| crystal | method | remark | activation energy from the adsorbed reactant [eV] |
|---|---|---|---|
| *Mo(PF3)3 → *Mo(PF3)2 + *PF3 on β-Mo2N(001) (Mo/N-terminated) | RPBE//rev-vdW-DF2 | an earlier saddle may be higher; further bonds break past the saddle | 0.71 |